Calculated properties

| Compound | Symmetry | Functional | Volume [Å³/atom] |
|---|---|---|---|
| Ca2IrRhGa | C2 | r2SCAN+D3(BJ)-ATM | 20.1 |
| Mg3Zn3SeO5 | R32 | r2SCAN | 13.0 |
| HgZn4S2Se3 | Cm | PET-OMAD-S (machine-learned potential) | 22.3 |
| Mg2Cd2S2TeSe | P4/mmm | PBEsol | 21.6 |